Computed values

OH-terminated α-cristobalite SiO2(101) with 4.9 single Si-OH groups per nm², band of the Si-O stretch of OH bonded to Si (mixed with the motion of the slab's own bonds; the lower in wavenumber of 2 such; 2 modes per cell) at the reacting site after the step O-H* + SiMe3(NC4H8) → O-SiMe2(NC4H8)* + CH4, 1.6 nm² supercell
functional: DFT-PBEsol
remark: not checked against measurements; the product may have lower forms
IR intensity per cell with the field normal to the surface: 92 km/mol